Simulation summary

BaSrCu2Cr2As4 in C222 was studied in r²SCAN+rVV10, where its magnetic moment equals 0.60 μB/atom.
Nb2MoNi in P4/mmm was studied in MACE-MPA-0 (machine-learned potential), where its lowest optical phonon at the zone centre (negative if imaginary) equals 97.36 cm⁻¹.
Within OFR2, Al3Au4Sn in Im-3m (remark: doubtful: it includes the strain energy of another functional's geometry) is found to have a formation energy of -0.05 eV/atom.
Within DFT (r2SCAN), K2ThCu2S4 in C2/m (+1.5% biaxial strain in the (100) plane) is found to have an energy relative to the unstrained cell of 2.647 meV/atom and a mean in-plane stress, positive in tension of 1.175 GPa.
SrCa3Au4Sb4 in Fmm2 was studied in hybrid DFT (HSE06) (remark: doubtful: the cell and its end members may not have kept one structure), where its energy of mixing from SrAuSb and CaAuSb in the P-6m2 structure equals 4.590 meV/atom.
GeI2 in R-3m was studied in AFQMC, where its cohesive energy equals 2.574 eV/atom. Experimentally, GeI2 (P-3m1) has a cohesive energy of 2.31 eV per atom (heats of formation).
ZrAl2Ga in P4/mmm was studied in PET-OMAD-S (machine-learned potential), where its volume equals 16.7 Å³/atom.
Cd2Sn2SSe2Te in Pmm2 (on the lattice of Sn2Pb2SSe2Te) was studied in DFT (r2SCAN), where its density of states within about 0.2 eV of the Fermi level equals 0.191 states/eV per atom.
Within DFT (LDA), Li4AgCl5 in R3m (-2% uniaxial strain along [1-100]) is found to have a theoretical smallest direct gap of 2.507 eV.
Within DFT-PBEsol, ZrMo4VN6 in R3 (on the lattice of ZrNb4VN6) is found to have a density of states within about 0.4 eV of the Fermi level of 0.588 states/eV per atom.
Within HLE17, CdBe2S2Se in C222 is found to have an electron effective mass of 0.35 m_e.
MnPd2PtO6 in Cmmm was studied in vdW-DF2, where its magnetic moment equals 0.36 μB/atom.